Simulation summary

According to PBEsol on HSE06 geometries, the model's 6 O atoms bonded to four Al in the amorphous Al2O3 in a stack of amorphous ZrO2/amorphous Al2O3 heterostructure (remark: atoms' shifts narrowly missed their lab check; one small model of the interface; includes this model's interface dipole) has a mean initial-state O 1s binding-energy shift (relative to the mean line inside the amorphous ZrO2) of 0.14 eV, a lowest initial-state O 1s binding-energy shift (relative to the mean line inside the amorphous ZrO2) of -0.21 eV and a highest initial-state O 1s binding-energy shift (relative to the mean line inside the amorphous ZrO2) of 0.51 eV.
According to DFT-r2SCAN, a free-standing 2.37 nm thick (111) film of Ag in Fm-3m (10 atomic layers, 300 K, current along [1-21]) (remark: not checked against measurements) has a ballistic conductance per width (Fermi level shifted by -0.2 eV) of 25.3 G₀/nm, a ballistic conductance per width (Fermi level shifted by -0.1 eV) of 25.7 G₀/nm, a ballistic conductance per width (Fermi level shifted by +0.1 eV) of 26.0 G₀/nm and a ballistic conductance per width (Fermi level shifted by +0.2 eV) of 26.4 G₀/nm.
At the DFT-HSE06 level, O at an interstitial site in amorphous In-Ga-Zn oxide (In:Ga:Zn = 3:2:1 at. ratio) (at a site where it rests at charge 0 as a peroxide ion, with O bonded to In at 2.15 Å, Zn at 2.17 Å, In at 2.55 Å, and O bonded to Ga at 1.88 Å, Zn at 2.19 Å, Fermi level at the conduction band minimum, against ½O2) (remark: a learned potential made the glass; not checked against measurements, and a related check on crystals missed; one site in one model) shows a formation energy (charge 0) of 0.82 eV and a formation energy (charge -2) of -0.80 eV.
According to ωB97X-D3(BJ), gaseous OsO2F2⁺ (doublet, cation of: difluorodioxoosmium) has a zero-point energy of 0.311 eV, a lowest harmonic wavenumber of 184 cm-1 and a highest harmonic wavenumber of 1150 cm-1.
According to DFT-r2SCAN, a Zn atom (bonded to 4 O; 2.56 Å from the defect) at an O vacancy holding two H (charge +2; as one H on metal and a hydroxyl; the missing O was bonded to 2 In, 1 Ga and 1 Zn; nearest metals Ga at 1.9 Å, Zn at 2.1 Å, In at 2.3 Å, In at 2.5 Å and Zn at 3.3 Å) in amorphous InGaZnO4 (cooled at 3 K/ps) (remark: not checked against measurements; a learned potential made the glass; without the cell's charged background, about 0.2 eV higher per unit of positive charge; with the core hole its sign may differ) has an initial-state Zn 1s binding-energy shift (relative to its element's mean in the defect-free film) of -0.02 eV and an initial-state Zn 1s binding-energy shift (relative to the same atom without the defect) of 0.12 eV.
At the HSE06 + transition-state theory with r2SCAN prefactors level, an O vacancy in amorphous In-Ga oxide (In:Ga = 2:1) (180-atom sample no. 7) (remark: a learned potential made the glass; not checked against measurements; corrected for the glass's own relaxation) shows a log10 of the defect's diffusivity in cm²/s (charge +2, at 100 °C) of -19.0, a log10 of the defect's diffusivity in cm²/s (charge +2, at 200 °C) of -15.1, a log10 of the defect's diffusivity in cm²/s (charge +2, at 300 °C) of -12.6 and a log10 of the defect's diffusivity in cm²/s (charge +2, at 400 °C) of -10.8.
At the r2SCAN with HSE06 band edges level, the As_{Si} defect in beta-trisilicon tetranitride (remark: such peaks were too low in GaN; this method missed its lab check on levels) shows an emission peak if radiative (electron capture at charge 0) of 0.96 eV.
According to r2SCAN+rVV10, a free-standing (110) slab of tetragonal (P42/nmc) Hf0.5Zr0.5O2 with 4 cation layers (hkl for a 3.6 × 3.6 × 5.2 Å cell, Hf/Zr planes alternating, 2 × (O → 2 F) per face per 26 Å²) (remark: not checked against measurements; the film left that phase as it relaxed, and what it became depends on the search) has a mean cation Bader charge in cation layer 1 (counted from the surface, mean of both faces) of 2.77 e and a mean cation Bader charge in cation layer 2 (counted from the surface, mean of both faces) of 2.66 e.
According to scalar-relativistic r2SCAN, an isolated system of one neutral iron atom and one neutral cadmium atom (lowest electronic state found, classical scattering, repulsive part of the potential, Cd projectile on a stationary Fe target, lab-frame energy) (remark: not checked against measurements) has a nuclear stopping cross section (at 301 eV) of 575 eV Å², a nuclear stopping cross section (at 904 eV) of 1050 eV Å², a nuclear stopping cross section (at 3013 eV) of 1890 eV Å² and a nuclear stopping cross section (at 9039 eV) of 3060 eV Å².
At the LAK on r2SCAN geometries level, a Ga atom (with a share of the trapped electrons; neighbours O at 1.87, 1.91 and 1.95 Å; nearest metal Ga at 2.52 Å; 1.26 Å from the defect) at an O vacancy (charge 0; the missing O was bonded to 3 Ga; nearest metals Ga at 1.3 Å, Ga at 1.7 Å, Ga at 2.4 Å, Ga at 3.3 Å and Ga at 3.7 Å) in glassy Ga2O3 (remark: such values missed their lab check; a learned potential made the glass; the sign means little, as η is near 1) shows a quadrupole coupling C_Q of ⁷¹Ga of 25.4 MHz and a field-gradient asymmetry η of 0.99.
At the r2SCAN+rVV10 level, one Br atom on free-standing monolayer h-BN with a divacancy (activated complex for permeation) (remark: bonds of the sheet break open) shows a net spin moment of 1 μB.
At the r2SCAN+rVV10 level, the reaction Sr-O + H2O → Sr-OH + H-O of one molecule with one Sr-O bond in SrTiO3 with an amorphous structure (at one 2.63 Å bond picked for a low transition state, with the attacked Sr bonded to 7 O, and the leaving O to 1 Ti and 3 Sr at angles of 90°, 118° and 145° to the bond, in the product) (remark: a learned potential made the glass; other bonds change too; the attacked bond doesn't fully break) shows a distance from the attacked Sr to the leaving O of 2.69 Å, a distance from the attacked Sr to the molecule's O of 2.62 Å, a distance from the molecule's O to the transferred H of 1.53 Å and a distance from the leaving O to the transferred H of 1.03 Å.